Computed values

According to rev-vdW-DF2, cyclo[CCHCHCHCH] adsorbed on Ir(111) (remark: this method missed its lab check) has a formation energy ΔEf with respect to gaseous CH4 and H2 of 4.77 eV. According to r²SCAN, an O atom (bonded to 1 In and 3 Zn; 3.08 Å from the defect) at interstitial H (charge -1; as H on metal; nearest metals Ga at 1.6 Å, Zn at 3.0 Å, In at 3.0 Å, Zn at 3.1 Å and Ga at 3.2 Å) in amorphous InGaZnO4 (cooled at 270 K/ps) (remark: not checked against measurements; a learned potential made the glass; usually not the lowest form at this charge; includes a lasting rearrangement of the glass; without the cell's charged background, about 0.2 eV higher per unit of positive charge; with the core hole its sign may differ) has an initial-state O 1s core-level binding energy shift relative to the O average in the defect-free film of 0.16 eV and an O 1s binding energy shift without final-state effects, relative to the same atom in the absence of the defect of -0.11 eV. According to r²SCAN, Al on Ga's site with added H near the interface of amorphous SiO2 on amorphous InGaZnO4 (2.6 Å into the amorphous InGaZnO4 from interface 1) (remark: one site in one model; shallow levels aren't counted) has a lowest-formation-energy charge state across the whole amorphous InGaZnO4 band gap of 1 e. At the scalar-relativistic ωB97M-V level, an isolated neutral H–Fe atom pair (lowest-energy state found, with respect to the isolated atoms) (remark: not checked against measurements) shows an interaction energy at a separation of 0.05 Å of 5224.6 eV, an interaction energy at a separation of 0.07 Å of 3309.6 eV, an interaction energy at a separation of 0.1 Å of 1961.6 eV, an interaction energy at a separation of 0.125 Å of 1385.5 eV, an interaction energy at a separation of 0.15 Å of 1029.2 eV and an interaction energy at a separation of 0.2 Å of 618.9 eV. At the r²SCAN-D4//ωB97X-D3(BJ) level, the gas-phase dissociative electron attachment e⁻ + ZrH3Cl → ZrH2Cl⁻ + H (remark: not checked against measurements; a ground state's spin is unsure) shows a thermochemical threshold at 0 K of 1.83 eV. At the rev-vdW-DF2 level, the band of the O-H stretch of hydrogen-bonded OH bonded to two Hf (the highest in wavenumber of 3 such; one mode per cell) at the reacting site after the step (O)2HfCl2* + H2O → (O)2HfCl(OH)* + HCl (earlier: HfCl4 binds at O-H and loses Cl as HCl, then the grafted group loses Cl as HCl to another O-H) on hydroxylated monoclinic HfO2(-111), with 2.3 terminal OH and 2.3 bridging OH per nm² (1.3 nm² cell) (remark: the product may have lower forms) shows an average length of the stretching bonds of 0.982 angstrom. According to r²SCAN with HSE06 band edges, K(i) in wurtzite AlN (at the chemical-potential limit giving the lowest formation energy, Δμ(K) = 0 eV (elemental reference)) (remark: a lower state may be missing; not checked against measurements) has a formation energy at the VBM for charge state +1 of 6.23 eV and a midgap formation energy of 9.03 eV. According to ωB97X-D3(BJ), the product complex of the gas-phase protolysis Al(N(CH3)2)3 + HCOOH → Al(N(CH3)2)2(HCOO) + HN(CH3)2 (singlet) has an entropy with respect to the infinitely separated reactants (298 K, 1 bar) of -162.7 J/(mol K) and a Hirshfeld charge of the first reactant fragment of 0.19 e. According to transition-state theory on optB88-vdW//r²SCAN+rVV10, the reaction C5H9O2* + H2O → tBuCOOH + OH* at a full inhibitor layer of pivalic acid (bound by tBuCOOH + OH* → C5H9O2* + H2O; 2.8 per nm²) on amorphous SiO2 with 4.1 OH per 100 Å² of surface (1.45 nm² supercell, gas pressure 10 Pa) (remark: r2SCAN+rVV10 missed its lab check on layers' densities and losses; a higher saddle may lie on the way; one patch of a glass that a learned potential made; the slab has a lower form) has an activation energy of the reaction from the adsorbed state, from the local Arrhenius slope at 250 °C of 0.77 eV, a base-10 logarithm of the unimolecular rate constant from the adsorbed state in s⁻¹ at 250 °C of 3.1, a log10 of the back-reaction rate constant in s⁻¹ at 250 °C of 5.5 and a log10 of the reaction probability at 250 °C of -7.2. At the r²SCAN+rVV10 level, an O atom (bonded to H and C) of intact adsorbed acetic acid on adsorbate-free (111) surface of CoSi2 with Si/Co/Si as its top three atomic layers (areal coverage of 0.91 per square nanometer) (remark: at best metastable, as a reacted form is lower) shows an internuclear distance of the oxygen-hydrogen bond of 1.03 angstrom, an internuclear distance of the oxygen-carbon bond of 1.28 angstrom and a z coordinate relative to the highest non-hydrogen atom of the slab without adsorbate of 2.6 angstrom. According to ωB97M-V/SMD//B3LYP-D4 with no outer waters, the [NbOCl2(OH)3]²⁻ dianion in the aqueous phase (distorted octahedral structure, 2S + 1 = 1) has a HOMO energy level (E_HOMO) of -9.361 eV, a lowest unoccupied MO energy (orbital may be spatially diffuse) of 0.784 eV, an implicit-solvent free energy of solvation of -777.6 kJ mol⁻¹ and a molecular dipole moment referenced to the center of mass of 2.52 D. At the LDA level, B1 MgO with 3 substitutional Be on the Mg sublattice per 16-formula-unit supercell (one quasirandom arrangement, vanishing stress tensor, sp. gr. P1, pseudocubic directions labeled so that a ≤ b ≤ c) (remark: not checked against measurements) shows a unit cell parameter a of 4.114 angstrom, a lattice parameter b of 4.123 angstrom, a c-axis lattice constant of 4.145 angstrom, a formula unit volume Vfu of 17.58 Å^3 and a maximum lattice angle deviation from 90° of 0.4 deg. At the ωB97M-V/SMD//B3LYP-D4 level, the second transition state in the aqueous cleavage of the Zn-O bond of Zn(OH)(H2O)2-OSn(OH)3 (a cluster model of an oxide of In, Ga, Zn or Sn, such as IGZO or ITO) by HF2⁻ (3 further explicit waters, etchant at 1 mol/L, a path on which the metal first binds the new group; at this point: Zn-F forms) shows a Wiberg bond index of the Zn–O bond to the leaving group of 0.17, an IAO-derived charge of the zinc center of 1.58 e, a net atomic charge of the leaving O from IAO population analysis of -0.99 e and a Wiberg index for the partially formed Zn-F bond of 0.04. According to CCSD(T)//ωB97X-D3(BJ), the gas-phase dissociative ionization e⁻ + CH3Cl → CH3 + Cl⁺ + 2 e⁻ has a thermochemical threshold at 0 K of 16.40 eV. At the a collision-limit estimate on ωB97M(2)//PBE0-D3(BJ) level, the gas-phase reaction Ta(SiH3)Cl4 → Ta(SiH3)Cl3 + Cl (remark: not checked against measurements) shows an upper bound on log10(k∞/s⁻¹) at 200 °C of -24.7, an upper bound on log10(k∞/s⁻¹) at 300 °C of -17.4 and an upper bound on log10(k∞/s⁻¹) at 400 °C of -12.4. At the ωB97M-V/C-PCM//B3LYP-D4 level, Si–Si scission by HF(aq) at SiHF-Si in a Si(100) cluster model (edge site, H-terminated Si10 cage) (plus 3 explicit H2O, etchant conc. 1 M, proceeding associatively) (remark: this method missed its lab check; B3LYP-D4 and ωB97M-V disagree, so the saddle may be misplaced) shows an effective activation Gibbs energy at 25 °C (maximum rise above the lowest preceding minimum, reactants included) of 95.6 kJ mol⁻¹ and a base-10 logarithm of the per-bond Eyring rate in s⁻¹ at 25 °C and an etchant concentration of 1 mol L⁻¹ of -4.0. According to transition-state theory on r²SCAN+rVV10, the reaction RuCp2 → C10H9Ru* + H* (by C-H scission, with the H going to the surface's N; RuCp2 = bis(cyclopentadienyl)ruthenium) at a full inhibitor layer of butanal (bound by butanal → C4H7O* + ½ H2; 5.6 per nm²) on bare TiN(100) (1.78 nm² cell, gas at 10 Pa) (remark: not checked against measurements; a spectator ligand has slipped on or left its metal; an unconfirmed saddle; the inhibitors move aside, over an unknown barrier; with estimated vibrations) has an activation energy of the reaction from the adsorbed state, from the local Arrhenius slope at 250 °C of 3.55 eV, a log₁₀ of the Arrhenius prefactor for the surface reaction starting from the adsorbed state, in s⁻¹, at 250 °C of 12.8, a base-10 logarithm of the unimolecular rate constant from the adsorbed state in s⁻¹ at 250 °C of -21.5, a log10 of the back-reaction rate constant in s⁻¹ at 250 °C of 11.7 and a log10 of the gross forward rate per site in s⁻¹ at 250 °C, not corrected for the reverse reaction of -28.6. At the PBEsol (partly with r²SCAN force constants) + T-matrix and Boltzmann transport level, N(O) in α-Al2O3 in No. 167 (uncharged, 1 unpaired spin per defect, 1×10^20 defects per cm³, mean over directions) (remark: the same calculation in r2SCAN missed its lab check; leaves out scattering by the defect's spin or reorientation) shows a LTC at 300 K with the defect modelled solely by its mass difference ΔM of 36.4 W m⁻¹ K⁻¹ and a phonon thermal conductivity at 300 K with defect-induced force-constant changes but no mass difference of 35.3 W m⁻¹ K⁻¹. At the r²SCAN-D4//ωB97X-D3(BJ) level, gaseous InCl(OH2) (name: aquachloroindium) (remark: not checked against measurements) shows a vertical ionization energy of 9.02 eV, an AIE of 8.46 eV, a vertical electron affinity (VEA) of 0.23 eV, an adiabatic electron affinity (anion is a weakly bound complex of fragments) of 0.61 eV and an anion VDE (anion is a weakly bound complex of fragments) of 1.06 eV. According to r²SCAN ΔSCF, an O atom (of a hydroxyl; neighbours In at 2.11 Å (which has 5 O), In at 2.15 Å (5 O); H at 0.990 Å; 0.99 Å from the defect) at interstitial H (charge +1; as a hydroxyl; nearest metals In at 2.6 Å, In at 2.6 Å, In at 2.7 Å, In at 3.2 Å and In at 3.5 Å) in non-crystalline In–Ga–Zn oxide with [In]:[Ga]:[Zn] = 4:1:1 (remark: a learned potential made the glass; the structure isn't a minimum in HSE06; without the cell's charged background, about 0.2 eV higher per unit of positive charge) has an O 1s BE shift vs. mean O BE of the defect-free film of 1.07 eV. At the B2GP-PLYP-D3(BJ)//ωB97X-D3(BJ) level, the gas-phase dissociation WO2(NEtMe)2 → WO(NEtMe)2 + O (remark: not checked against measurements) shows a dissociation energy at 0 K of 7.30 eV. According to LDA, the perovskite phase of LaScO3 (coherently strained (001) film, biaxial ε∥ = -3%, P21/m symmetry, referred to pseudocubic axes with b ≥ a) (remark: the same calculation in PBEsol on the r2SCAN+rVV10 structure missed its lab check) has a high-frequency dielectric constant along a of 5.19, a high-frequency dielectric constant along b of 5.04 and a high-frequency dielectric constant along c of 5.19. At the LAK level, La2Zn17 in R-3m (r2SCAN structure) shows a mean Fermi velocity vF of 7.52 ×10⁵ m/s. According to r²SCAN-D4/SMD//B3LYP-D4, the cleavage of the Si-O bond in the hydrogen silsesquioxane model cluster SiH2(OH)-OSiH3 by aqueous HF2⁻ (plus 3 explicit H2O, etchant conc. 1 M, proceeding associatively) (remark: this method missed its lab check) has an effective activation Gibbs energy at 25 °C (maximum rise above the lowest preceding minimum, reactants included) of 40.1 kJ mol⁻¹ and a base-10 logarithm of the per-bond Eyring rate in s⁻¹ at 25 °C and an etchant concentration of 1 mol L⁻¹ of 5.8.